Computed values

compound & space group & system & functional & remark & (-1/0) defect level above the top of the valence band [eV] & pressure coefficient of the energy separation from the VBM up to the (0/-1) level [meV/GPa] & pressure derivative of the (0/-1) level depth below the conduction-band minimum [meV/GPa] \\
\hline
3C-CSi & F$\bar{4}$3m & Si vacancy, most stable geometry for each charge state & r²SCAN & the spin is unsure; not checked against measurements & 0.99 & -6 & 3 \\